| compound | theory | remark | step-edge exchange rate per path for adatom descent at 250 °C [s⁻¹] | step-edge exchange rate per path for adatom descent at 400 °C [s⁻¹] |
|---|---|---|---|---|
| single Cu adatom at a B-type step on Cu(111) with Zn in every other edge site | transition-state theory on r2SCAN+rVV10 | this method missed its lab check on barriers; the added element's arrangement is assumed; the prefactor is assumed, and may be tenfold off; only a scale, as the barrier is under 3 kT | 1.1e+11 | 2.1e+11 |